First-principles data

| Compound | System | Theory | Remark | Result |
|---|---|---|---|---|
| SiH4* → SiH3* + H* (MnP-type RhSi(011), b < a < c, Si-terminated, precovered with 12.6 Si nm⁻²) | cell cross-section 1.58 nm^2 | harmonic transition-state theory on r2SCAN+rVV10//rev-vdW-DF2 | the same calculation in rev-vdW-DF2 missed its lab check on clean surfaces' barriers; the search may have missed a lower arrangement of the layer | log10 of the forward rate constant in s⁻¹ (200 °C) 8.3; log10 of the forward rate constant in s⁻¹ (300 °C) 8.8; log10 of the forward rate constant in s⁻¹ (400 °C) 9.1; log10 of the backward rate constant in s⁻¹ (300 °C, per site at unit coverages) 1.3; log10 of the reaction probability per collision from the gas (300 °C) -2.9 |
| the reaction Mo((CH3)3CN)2(N(CH3)2)2* → Mo((CH3)3CN)2(CH3NCH2)(N(CH3)2)* + H* on Si-terminated tetragonal MoSi2(112) precovered with 3.6 I per nm² | 1.65 nm² cell | harmonic transition-state theory on r2SCAN+rVV10//rev-vdW-DF2 | the same calculation in rev-vdW-DF2 missed its lab check on clean surfaces' barriers; may be too fast, as any rise to the separated fragments isn't counted | log10 of the forward rate constant in s⁻¹ (200 °C) -3.2; log10 of the forward rate constant in s⁻¹ (300 °C) -0.3; log10 of the forward rate constant in s⁻¹ (400 °C) 1.7 |
| RuH2(PF3)4* → RuH2(PF3)3* + PF3* on Ru(0001) precovered with 7.5 O atoms/nm² | cell cross-section 1.59 nm^2 | harmonic transition-state theory on rev-vdW-DF2 | this method missed its lab check on clean surfaces' barriers; an adsorbed state may be short-lived; it may split as it lands; an earlier saddle may be higher; may be too fast, as any rise to the separated fragments isn't counted; further bonds break past the saddle | log10 of the forward rate constant in s⁻¹ (200 °C) 9.8; log10 of the forward rate constant in s⁻¹ (300 °C) 10.3; log10 of the forward rate constant in s⁻¹ (400 °C) 10.6 |
| the reaction SiHOCH(CH3)2* → CH3CH(CH3)O* + SiH* on Si/Ti-terminated Ti5Si3(0001) | - | harmonic transition-state theory on r2SCAN+rVV10//rev-vdW-DF2 | the same calculation in rev-vdW-DF2 missed its lab check on barriers; run without spin, with rev-vdW-DF2's change with spin added; the program warned about an electronic state; the barrier may be too low, as DFT didn't follow the whole path | log10 of the forward rate constant in s⁻¹ (200 °C) 8.5; log10 of the forward rate constant in s⁻¹ (300 °C) 9.3; log10 of the forward rate constant in s⁻¹ (400 °C) 9.9; log10 of the backward rate constant in s⁻¹ (300 °C, per site at unit coverages) -0.2 |
| reaction Al(CH3CH(CH2)CH3)(EtCp)* → Al(EtCp)* + CH3CH(CH2)CH3* on Al-terminated NiAl(100) | - | harmonic transition-state theory on rev-vdW-DF2 | this method missed its lab check on barriers; an adsorbate's ring lies on the surface, and has nearly left its metal | log10 of the forward rate constant in s⁻¹ (200 °C) 6.0; log10 of the forward rate constant in s⁻¹ (300 °C) 7.1; log10 of the forward rate constant in s⁻¹ (400 °C) 7.9; log10 of the backward rate constant in s⁻¹ (300 °C, per site at unit coverages) 4.1 |
| SiH4(ads) → SiH3(ads) + H(ads) on acetylacetonate-covered Mo(110) (2.3 ligands/nm²) | 1.75 nm² cell, acac: acetylacetonate | harmonic transition-state theory on RPBE//rev-vdW-DF2 | an adsorbed state may be short-lived; it may split as it lands; the layer has a lower arrangement that the search missed; no saddle, as the path falls straight to the products | log10 of the forward rate constant in s⁻¹ (200 °C) 12.6; log10 of the forward rate constant in s⁻¹ (300 °C) 12.7; log10 of the forward rate constant in s⁻¹ (400 °C) 12.7 |
| the reaction Ni(CH3NC(CH3)NCH2)(Me-amd)* → Ni(Me-amd)* + CH3NC(CH3)NCH2* on Al-terminated Ni2Al3(10-11) | Me-amd: N,N'-dimethylacetamidinate | harmonic transition-state theory on RPBE//rev-vdW-DF2 | - | log10 of the forward rate constant in s⁻¹ (200 °C) 7.8; log10 of the forward rate constant in s⁻¹ (300 °C) 8.9; log10 of the forward rate constant in s⁻¹ (400 °C) 9.7; log10 of the backward rate constant in s⁻¹ (300 °C, per site at unit coverages) -1.2 |
| rearrangement cyclo[C(CH3)N(CH3)SiN(CH3)]* → SiN(C(CH3)(NCH3))(CH3)* on Co (0001) | - | harmonic transition-state theory on rev-vdW-DF2 | this method missed its lab check on barriers | log10 of the forward rate constant in s⁻¹ (200 °C) 9.5; log10 of the forward rate constant in s⁻¹ (300 °C) 10.1; log10 of the forward rate constant in s⁻¹ (400 °C) 10.5; log10 of the backward rate constant in s⁻¹ (300 °C) 8.9 |
| reaction NO* → N* + O* on Al/Cu-terminated θ-CuAl2(101) | - | harmonic transition-state theory on optB88-vdW//rev-vdW-DF2 | the same calculation in rev-vdW-DF2 missed its lab check on barriers | log10 of the forward rate constant in s⁻¹ (200 °C) 12.9; log10 of the forward rate constant in s⁻¹ (300 °C) 12.9; log10 of the forward rate constant in s⁻¹ (400 °C) 13.0 |
| reaction Rh(C2H4)2(acac)* → Rh(C2H4)2* + acac* on Rh(111) precovered with 5.7 NH per nm² | 1.57 nm² cell, acac: acetylacetonate | harmonic transition-state theory on r2SCAN+rVV10//rev-vdW-DF2 | the same calculation in rev-vdW-DF2 missed its lab check on clean surfaces' barriers; the barrier may be far too high, as the path may not begin at the reactant's lowest pose; the slab's lower magnetic state isn't used; may be too fast, as any rise to the separated fragments isn't counted | log10 of the forward rate constant in s⁻¹ (200 °C) 6.0; log10 of the forward rate constant in s⁻¹ (300 °C) 7.0; log10 of the forward rate constant in s⁻¹ (400 °C) 7.7 |
| the reaction Hf(NH3)F4* → Hf(NH2)(HF)F3* on Hf/N-terminated HfN(100) | - | harmonic transition-state theory on RPBE//rev-vdW-DF2 | - | log10 of the forward rate constant in s⁻¹ (200 °C) -3.9; log10 of the forward rate constant in s⁻¹ (300 °C) -1.0; log10 of the forward rate constant in s⁻¹ (400 °C) 1.0; log10 of the backward rate constant in s⁻¹ (300 °C) 12.4 |
| surface reaction Si3H8_ad → SiH3SiHSiH3_ad + H_ad on Si-terminated NiSi2(111) in the presence of 8.7 coadsorbed Cl per nm² | cell cross-section 1.15 nm^2 | harmonic transition-state theory on rev-vdW-DF2 | this method missed its lab check on clean surfaces' barriers; the surface itself rearranges | log10 of the forward rate constant in s⁻¹ (200 °C) -6.5; log10 of the forward rate constant in s⁻¹ (300 °C) -3.4; log10 of the forward rate constant in s⁻¹ (400 °C) -1.1; log10 of the backward rate constant in s⁻¹ (300 °C, per site at unit coverages) 6.1; log10 of the reaction probability per collision from the gas (300 °C, if the layer doesn't block it) -16.7 |
| elementary step CHNH2* → CHNH* + H* on the Al/Cu-terminated η2-CuAl(001) surface, with cell axes ordered b < c < a | - | harmonic transition-state theory on RPBE//rev-vdW-DF2 | - | log10 of the forward rate constant in s⁻¹ (200 °C) 4.5; log10 of the forward rate constant in s⁻¹ (300 °C) 6.0; log10 of the forward rate constant in s⁻¹ (400 °C) 7.1; log10 of the backward rate constant in s⁻¹ (300 °C, per site at unit coverages) 2.3 |
| the reaction MoCl4* + SiI3* → MoCl3* + SiClI3* on Si-terminated Mo5Si3(110) | - | harmonic transition-state theory on RPBE//rev-vdW-DF2 | a bond is so stretched that an adsorbate may be little more than its pieces; close to its periodic image, so may depend on the cell's size; the barrier may be far too high, as the path may not begin at the reactant's lowest pose; the path may not begin at the reactant's pose; only an estimate, as no saddle converged; further bonds break past the saddle | log10 of the forward rate constant in s⁻¹ (200 °C, per site at unit coverages) -4.8; log10 of the forward rate constant in s⁻¹ (300 °C, per site at unit coverages) -1.5; log10 of the forward rate constant in s⁻¹ (400 °C, per site at unit coverages) 0.8 |
| CH3NCH2(ads) → CH3NCH(ads) + H(ads) on Al-terminated D023-ZrAl3(110) | - | harmonic transition-state theory on rev-vdW-DF2 | this method missed its lab check on barriers | log10 of the forward rate constant in s⁻¹ (200 °C) 7.5; log10 of the forward rate constant in s⁻¹ (300 °C) 8.5; log10 of the forward rate constant in s⁻¹ (400 °C) 9.2; log10 of the backward rate constant in s⁻¹ (300 °C, per site at unit coverages) 5.3; log10 of the reaction probability per collision from the gas (300 °C) 0.0 |
| reaction AlH3(N(CH3)3)* → AlH2(N(CH3)3)* + H* on Al/Sc-terminated Al3Sc(111) precovered with 5.2 I per nm² | cell cross-section 1.16 nm^2 | harmonic transition-state theory on RPBE//rev-vdW-DF2 | the layer rearranges into a higher form than its reference, and a lower one may exist; may be too fast, as any rise to the separated fragments isn't counted; the reactant is unbound in this method, so this means little | log10 of the forward rate constant in s⁻¹ (200 °C) 11.2; log10 of the forward rate constant in s⁻¹ (300 °C) 11.4; log10 of the forward rate constant in s⁻¹ (400 °C) 11.5 |